Simulation summary

compound & space group & functional & result \\
\hline
RbKCeBr6 & P-31c & r2SCAN+rVV10 & mean Bader charge (Rb) 0.86 e; mean Bader charge (K) 0.86 e; mean Bader charge (Ce) 2.06 e; mean Bader charge (Br) -0.63 e \\
Tl2ZrSi3O9 & P63/m & DFT (r2SCAN) & mean Bader charge (Tl) 0.83 e; mean Bader charge (Zr) 2.79 e; mean Bader charge (Si) 3.33 e; mean Bader charge (O) -1.60 e \\
Rb5Br4Cl & I4/mmm & r2SCAN+rVV10 & mean Bader charge (Rb) 0.84 e; mean Bader charge (Br) -0.83 e; mean Bader charge (Cl) -0.86 e \\
CsAg2InCl6 & R3 & r2SCAN+rVV10 & mean Bader charge (Cs) 0.87 e; mean Bader charge (Ag) 0.62 e; mean Bader charge (In) 1.73 e; mean Bader charge (Cl) -0.64 e \\